Simulation summary

Compound & Symmetry & Case & Functional & Remark & Energy depth of the deepest C-related level [eV] & Carbon acceptor depth relative to the valence band edge [eV] \\
\hline
MgGeAs2 & I-42d & C_As & a hydrogen-like model (on r2SCAN+rVV10's band mass) & a hydrogen-like estimate & 0.03 & 0.03 \\